Simulation summary

Calculations on a B dopant on a C site (next to 4 V and 2 W) in VWC2 (Pmm2) (25% B doping) with r2SCAN meta-GGA yield a N(E) within ~0.4 eV of EF of 0.590 states/eV per atom, a spin polarization near the Fermi level of -24.80 %, a cell spin magnetic moment of 1.869 μ_B and a largest atomic spin magnetic moment of 0.610 μ_B.
With DFT (PBE), we obtain for a Ge dopant on an As site in CuAgMg2As2 (P-4m2) (site fraction 1/8) a N(E) within ~0.4 eV of EF of 0.165 states/eV per atom.
Calculations on a Sb dopant on a S site (site 3 of 3) in MoTiS3Se (P3m1) (site fraction 1/12) with PBE+D3(BJ) yield a N(E) within ~0.4 eV of EF of 0.354 states/eV per atom.
Calculations on a Co dopant on a Ni site (6-fold site) in Ni4FeLa (P-6m2) (12.5% Co doping) with DFT (PBEsol) yield a N(E) within ~0.4 eV of EF of 1.163 states/eV per atom, a spin polarization near the Fermi level of -56.05 %, a cell spin magnetic moment of 8.599 μ_B and a largest atomic spin magnetic moment of 2.539 μ_B.
Calculations on a W dopant on a Re site in hexagonal ReB2 (site fraction 1/8) with BLYP yield a N(E) within ~0.4 eV of EF of 0.237 states/eV per atom.
Calculations on a two-dimensional crystal of Y4ClF3 with DFT (PBEsol) (remark: doubtful) yield a N(E) within ~0.4 eV of EF of 0.821 states/eV per atom.
Calculations on B2 GaCo (Pm-3m) with DFT-LDA yield a N(E) within ~0.4 eV of EF of 0.545 states/eV per atom.
Calculations on a neutral In vacancy defect (site 3 of 4) in In3SbBi2 (Pmm2) (periodic cell with 24 atoms) with DFT (PBEsol) (remark: doubtful) yield a N(E) within ~0.4 eV of EF of 0.405 states/eV per atom.
With LAK, we obtain for a Bi dopant on a Li site in Pt2Li (Fd-3m) (25% Bi doping) a N(E) within ~0.4 eV of EF of 0.448 states/eV per atom.
Calculations on HfTi4N5 (R-3m) with r2SCAN+D3(BJ) yield a N(E) within ~0.4 eV of EF of 0.379 states/eV per atom.
With DFT-LDA, we obtain for a Bi dopant on a Mo site (site 2 of 2) in MoN (P63/mmc) (site fraction 1/16) a N(E) within ~0.4 eV of EF of 0.442 states/eV per atom.
Calculations on AlZr6SiC4 (P-6m2) with DFT (PBE) yield a N(E) within ~0.4 eV of EF of 0.294 states/eV per atom.
With PBE+D2, we obtain for MoNbSSe3 (P3m1) (remark: doubtful) a N(E) within ~0.4 eV of EF of 0.412 states/eV per atom.
With DFT (PBE), we obtain for a (010) slab of MnP-type NiGe (3.5 Å slab) a N(E) within ~0.4 eV of EF of 0.666 states/eV per atom.
Calculations on a neutral Si vacancy defect in SrSi2 (R-3m) (periodic cell with 36 atoms) with DFT (PBE) yield a N(E) within ~0.4 eV of EF of 0.304 states/eV per atom.
With DFT-LDA, we obtain for P substituting for N in ZrN (P63/mmc) (5.56% P) a N(E) within ~0.4 eV of EF of 0.278 states/eV per atom.
With r2SCAN meta-GGA, we obtain for Sn2Cu3Ag3 (Pmm2) a N(E) within ~0.4 eV of EF of 0.251 states/eV per atom.
With DFT (PBE), we obtain for an Al dopant on a Ge site in Ti2Y2GeSi (P4mm) (site fraction 1/4) a N(E) within ~0.4 eV of EF of 1.093 states/eV per atom.
With LAK, we obtain for In9Co2K (P6/mmm) a N(E) within ~0.4 eV of EF of 0.322 states/eV per atom.
Calculations on Al3Mo3SiGe2 (C2) with DFT (PBE) yield a N(E) within ~0.4 eV of EF of 0.473 states/eV per atom and a formation energy referenced to the P3212 phases of MoAlGe and MoAlSi of 3.555 meV per atom.
With DFT (PBE), we obtain for Ta3PbC2Ge2 (Cmm2) (remark: doubtful: the average over energy may be far from the value at the Fermi level itself, and can even change the other way) a N(E) within ~0.4 eV of EF of 0.551 states/eV per atom.
Calculations on Zr2HfY (Pmm2) with PW91 yield a N(E) within ~0.4 eV of EF of 1.097 states/eV per atom.
With DFT-LDA, we obtain for FeMnKAs2 (Cmme) a N(E) within ~0.4 eV of EF of 0.723 states/eV per atom, a spin polarization near the Fermi level of -39.18 % and a largest atomic spin magnetic moment of 1.470 μ_B.
Calculations on an In dopant on a Zn site (8-fold site) in Zn5V4 (I4/mmm) (20% In doping) with DFT (PBEsol) (remark: doubtful: the average over energy may be far from the value at the Fermi level itself, and can even change the other way) yield a N(E) within ~0.4 eV of EF of 0.605 states/eV per atom.
Calculations on Ti2LiNaO4 (C2/m) with DFT (PBE) yield a N(E) within ~0.4 eV of EF of 0.480 states/eV per atom.
Calculations on Pb2Si4C3Ge3 (Cm) with r2SCAN meta-GGA yield a N(E) within ~0.4 eV of EF of 0.259 states/eV per atom.
Calculations on an Au dopant on a Co site (site 2 of 4) in Co7Fe (P4/mmm) (3.57% Au doping) with DFT (PBE) yield a N(E) within ~0.4 eV of EF of 1.112 states/eV per atom, a spin polarization near the Fermi level of -54.90 %, a cell spin magnetic moment of 53.49 μ_B and a largest atomic spin magnetic moment of 2.587 μ_B.
With DFT (PBEsol), we obtain for Si substituting for Sn in α-Sn (Fd-3m) (1 in 32) (remark: doubtful) a N(E) within ~0.4 eV of EF of 0.088 states/eV per atom.
Calculations on Nb2Zr2Hf2C3N3 (Pm) with DFT (PBEsol) yield a N(E) within ~0.4 eV of EF of 0.268 states/eV per atom and a formation energy referenced to the Pm phases of Hf4Nb2C3N3 and Zr4Nb2C3N3 of 3.223 meV per atom.
Calculations on an O dopant on a N site (next to 2 Hf and 4 Ti) in TiHfN2 (P4/mmm) (site fraction 1/16) with DFT (PBEsol) yield a N(E) within ~0.4 eV of EF of 0.375 states/eV per atom.
Calculations on In3Al3Ni2 (P2/m) with revTPSS yield a N(E) within ~0.4 eV of EF of 0.394 states/eV per atom.
Calculations on La4CuPtO8 (Cmmm) with revTPSS (remark: doubtful) yield a N(E) within ~0.4 eV of EF of 0.318 states/eV per atom and a largest atomic spin magnetic moment of 0.000 μ_B.